LAK on r2SCAN geometries run on InGaZnO₄ in the amorphous state, Zn atom (bonded to 4 O; to 5 O without the defect; 2.16 Å from the defect) at an O vacancy (charge 0; the missing O was bonded to 1 In, 2 Ga and 1 Zn; nearest metals Ga at 1.5 Å, Ga at 1.7 Å, Zn at 2.2 Å, In at 2.4 Å and Ga at 3.5 Å) (remark: such values missed their lab check; a learned potential made the glass) finished: C_Q(⁶⁷Zn) = 32.8 MHz
HSE06 on r2SCAN geometries run on amorphous InGaZnO_x (In/Ga/Zn molar ratio 1/1/2), Zn atom (with a share of the trapped electrons; neighbours O at 1.97, 2.00 and 2.01 Å; nearest metal In at 2.53 Å; 2.34 Å from the defect) at an O vacancy holding one H (charge -1; as H on metal; the missing O was bonded to 1 In, 1 Ga and 2 Zn; nearest metals Zn at 2.1 Å, In at 2.3 Å, Zn at 2.3 Å, Ga at 2.5 Å and Ga at 3.4 Å) (remark: such values missed their lab check; a learned potential made the glass; metals trap two of the electrons, and in HSE06 such forms are almost never as stable as charge +1; includes a lasting rearrangement of the glass) finished: C_Q(⁶⁷Zn) = 18.4 MHz, quadrupolar asymmetry = 0.33